Calculated properties

β-Al₃Y | DFT-r2SCAN | incompressibility: 76 GPa
Fr2PuF6 [P-3m1] | r2SCAN shifted to the HSE06 gap | threshold energy for direct absorption of 1 per micrometer: 6.90 eV | calculated onset energy in excess of the band gap Eg: 2.92 eV | threshold energy for direct absorption of 10 per micrometer: 7.30 eV | 589 nm absorption coefficient due to k-conserving transitions: 0.00 per μm | ideal solar cell efficiency for a 0.5 μm thick absorber with direct absorption only: 0.0 %